r²SCAN+rVV10 gives K2Ti3Sb2Te2 in P-3m1 (orbitals: K Sb Te Ti) an ionisation energy of a free-standing layer of 2.80 eV, a ΔE_vac across an isolated layer of 0.00 eV, a calculated E_g(monolayer) − E_g(bulk) of 0.00 eV, an areal magnetization of an isolated monolayer of 5.2 μB per nm² and a layer exfoliation energy of 33.2 meV/Å².
r²SCAN+rVV10 gives Nb4Mo10P7S14 in P321 an ionisation energy of a free-standing layer of 5.81 eV, a ΔE_vac across an isolated layer of 0.22 eV, a calculated E_g(monolayer) − E_g(bulk) of 0.00 eV, an areal magnetization of an isolated monolayer of 0 μB per nm² and a layer exfoliation energy of 20.8 meV/Å².